Computed values

Q: What does r2SCAN molecular dynamics give for the recoil ejection of Hf from the surface of rearranged form of bare monoclinic HfO2(001), then modified (O replaced by S: 11.4 per nm²) (kick along the outward normal to the Hf atom, which has 2 Hf-O and 5 Hf-S bonds to the surface and lies 1.36 Å below the highest atom, 1.06 nm² cell at 0 K, one trajectory after a recoil of 21.3 eV, the departing fragment being the kicked atoms with any ligands that hung on them, less any that have broken away)?
A: The Δz of the departing fragment at 89.97 fs is 3.51 Å, the Δz of the departing fragment at 108.99 fs is 4.02 Å, the Δz of the departing fragment at 129.56 fs is 4.51 Å, the Δz of the departing fragment at 161.64 fs is 5.00 Å, the Δz of the departing fragment at 260.75 fs is 5.50 Å and the Δz of the departing fragment at 319.02 fs is 6.03 Å.